| formula | space group | theory | remark | result |
|---|---|---|---|---|
| ZrCrPt6 | P4/mmm | r²SCAN | metallic, and in good metals electrons carry most of the heat | B/G 2.40; longitudinal sound velocity 4.57 km/s; transverse wave speed cT 2.37 km/s; average sound velocity 2.65 km/s; T_Debye 316 K; minimum phonon thermal conductivity 0.83 W/(m·K) |
| LaNiRuSi2 | I-4m2 | r²SCAN | - | lightness (L*) 74; redness (a*) -3; b* value 3; metric chroma C*ab 4 |
| C16H24Cl4CuN2 | C2 | r2SCAN+rVV10 | - | shear elastic modulus 4.5 GPa; E-modulus 11.8 GPa; transverse contraction ratio 0.32; D_calc 1.52 g cm⁻³; bulk modulus −V(∂P/∂V) 10.4 GPa; universal elastic anisotropy (AU) 1.4 |
| Sc4AsPS2 | P2/m | r²SCAN | - | calculated electronic band gap 0.00 eV |
| GaNb3O9 | Pmc2_1 | r²SCAN | - | distance to the convex hull 90 meV/atom; crystal binding energy relative to isolated atoms 6.32 eV atom⁻¹; D_calc 5.21 g cm⁻³ |
| VFe6Pd12 | R-3 | r2SCAN + spin-orbit coupling | - | magnetocrystalline anisotropy K -0.29 MJ/m³; E_MAE -0.070 meV per magnetic atom; spin magnetisation 0.89 T |
| ScMn10Si2 | Cmcm | r²SCAN | - | site-projected magnetic moment of Sc 0.14 μ_B |
| CsCuCrF6 | Imma | r2SCAN+U | - | DOS effective mass md* of the conduction band 20 m0; conduction band effective density of states Nc at 300 K 2.2e+21 cm⁻³; gap to the next-higher conduction band in the same spin channel 0.35 eV; mh* (DOS) 18 m0; Nv at 300 K 1.9e+21 cm⁻³; VB1–VB2 splitting in the spin channel of the VBM 0.05 eV |